Relaxed structures from a DFT study of HfNI3 adsorbed on Hf/N-terminated HfN(100)

They can include metastable forms and reference structures, such as a clean host or a free molecule. Learned potentials proposed many of the starting structures, and made any amorphous part.

A slab (Hf41I3N41), relaxed in rev-vdW-DF2 with the first 40 atoms held:
85
Lattice="10.1277 0 0 0 10.1277 0 0 0 25" pbc="T T F"
N 0.01 0 6
Hf 5.074 0 6
N 3.048 1.013 6
Hf 8.112 1.013 6
Hf 1.023 2.026 6
N 6.087 2.026 6
Hf 4.061 3.038 6
N 9.125 3.038 6
N 2.035 4.051 6
Hf 7.099 4.051 6
Hf 0.01 5.064 6
N 5.074 5.064 6
Hf 3.048 6.077 6
N 8.112 6.077 6
N 1.023 7.089 6
Hf 6.087 7.089 6
N 4.061 8.102 6
Hf 9.125 8.102 6
Hf 2.035 9.115 6
N 7.099 9.115 6
Hf 0.01 0 8.265
N 5.074 0 8.265
Hf 3.048 1.013 8.265
N 8.112 1.013 8.265
N 1.023 2.026 8.265
Hf 6.087 2.026 8.265
N 4.061 3.038 8.265
Hf 9.125 3.038 8.265
Hf 2.035 4.051 8.265
N 7.099 4.051 8.265
N 0.01 5.064 8.265
Hf 5.074 5.064 8.265
N 3.048 6.077 8.265
Hf 8.112 6.077 8.265
Hf 1.023 7.089 8.265
N 6.087 7.089 8.265
Hf 4.061 8.102 8.265
N 9.125 8.102 8.265
N 2.035 9.115 8.265
Hf 7.099 9.115 8.265
Hf 5.075 0.001 10.507
Hf 8.13 1.031 10.508
Hf 0.998 2.064 10.523
Hf 4.048 3.053 10.515
Hf 7.145 4.05 10.523
Hf 3.012 6.062 10.522
Hf 6.101 7.074 10.516
Hf 9.134 8.068 10.522
Hf 2.019 9.099 10.514
N 0.009 0 10.572
N 3.038 1.012 10.567
N 6.089 2.03 10.565
N 9.127 3.039 10.585
N 2.03 4.051 10.561
N 5.079 5.064 10.574
N 8.113 6.071 10.562
N 1.017 7.082 10.569
N 4.061 8.096 10.562
N 7.104 9.116 10.57
Hf 0.007 5.058 10.662
Hf 3.05 1.002 12.704
Hf 6.062 2.014 12.699
Hf 5.074 5.066 12.712
Hf 4.062 8.105 12.707
Hf 7.088 9.117 12.706
Hf 0.018 10.105 12.713
N 8.097 0.979 12.797
N 1.033 1.994 12.764
N 4.099 3.022 12.777
Hf 2.11 4.033 12.811
N 7.071 4.034 12.763
N 3.065 6.085 12.788
Hf 8.052 6.121 12.813
N 6.048 7.103 12.779
Hf 1.06 7.157 12.82
N 9.111 8.116 12.787
N 2.051 9.154 12.778
N 5.074 10.125 12.844
N 0.016 5.07 12.973
Hf 9.087 2.954 13.066
N 9.218 3.226 15.017
Hf 10.062 4.912 15.131
I 1.296 7.648 15.747
I 2.522 3.791 15.76
I 7.605 6.299 15.76

A slab (Hf41I3N41), relaxed in rev-vdW-DF2 with the first 40 atoms held:
85
Lattice="10.1277 0 0 0 10.1277 0 0 0 25" pbc="T T F"
N 0.01 0 6
Hf 5.074 0 6
N 3.048 1.013 6
Hf 8.112 1.013 6
Hf 1.023 2.026 6
N 6.087 2.026 6
Hf 4.061 3.038 6
N 9.125 3.038 6
N 2.035 4.051 6
Hf 7.099 4.051 6
Hf 0.01 5.064 6
N 5.074 5.064 6
Hf 3.048 6.077 6
N 8.112 6.077 6
N 1.023 7.089 6
Hf 6.087 7.089 6
N 4.061 8.102 6
Hf 9.125 8.102 6
Hf 2.035 9.115 6
N 7.099 9.115 6
Hf 0.01 0 8.265
N 5.074 0 8.265
Hf 3.048 1.013 8.265
N 8.112 1.013 8.265
N 1.023 2.026 8.265
Hf 6.087 2.026 8.265
N 4.061 3.038 8.265
Hf 9.125 3.038 8.265
Hf 2.035 4.051 8.265
N 7.099 4.051 8.265
N 0.01 5.064 8.265
Hf 5.074 5.064 8.265
N 3.048 6.077 8.265
Hf 8.112 6.077 8.265
Hf 1.023 7.089 8.265
N 6.087 7.089 8.265
Hf 4.061 8.102 8.265
N 9.125 8.102 8.265
N 2.035 9.115 8.265
Hf 7.099 9.115 8.265
Hf 5.055 0.029 10.526
Hf 8.102 1.019 10.529
Hf 1.057 2.023 10.527
Hf 4.046 3.011 10.54
Hf 7.087 4.041 10.529
Hf 0.019 5.056 10.527
Hf 3.043 6.061 10.527
Hf 6.086 7.095 10.528
Hf 9.126 8.102 10.524
Hf 2.051 9.141 10.513
N 0.012 0.006 10.565
N 3.049 1.012 10.585
N 6.082 2.029 10.566
N 9.133 3.035 10.568
N 2.037 4.046 10.566
N 5.069 5.056 10.567
N 8.112 6.07 10.553
N 1.028 7.098 10.562
N 4.059 8.104 10.564
N 7.091 9.123 10.565
Hf 9.122 3.044 12.71
Hf 5.078 5.071 12.714
Hf 8.11 6.083 12.706
Hf 1.017 7.086 12.704
Hf 4.066 8.093 12.708
Hf 7.104 9.112 12.711
Hf 0.001 10.122 12.708
N 8.124 1.011 12.828
N 1.013 2.025 12.791
Hf 6.104 2.033 12.783
N 4.065 3.042 12.811
Hf 2.029 4.068 12.782
N 7.103 4.066 12.819
N -0.001 5.066 12.828
N 3.051 6.09 12.817
N 2.026 9.098 12.771
N 5.078 10.117 12.793
N 6.086 7.096 12.856
N 9.13 8.103 12.854
Hf 3.037 0.987 13.078
N 2.97 0.855 15.073
I 6.331 2.222 15.867
I 2.046 4.36 15.866
Hf 3.554 2.02 16.369
I 3.005 0.926 18.791
